{"compound": "Sc₄OSe₃", "space_group": "No. 65", "method": "MACE-MPA-0 (machine-learned potential)", "cell volume per atom [Å^3/atom]": 18.3}